Simulation summary

With BLYP, we obtain for ZnZr2HfP (#36) (remark: doubtful: it includes the strain energy of another functional's geometry) an energy relative to the composition-weighted average of Zr3ZnP and Hf3ZnP in their Cmcm forms of -2.253 meV atom⁻¹.